First-principles data

Q: What does HSEsol give for the (100) facet of Zn₃SSeTe in Imm2, orthorhombic (4.0-Å-thick slab)?
A: The calculated smallest direct gap is 2.787 eV.

Task: estimate the HSE06 hybrid DFT result for a 2D form of CoTeBr in C2/m, monoclinic (5L).
Answer: calculated smallest direct gap 1.716 eV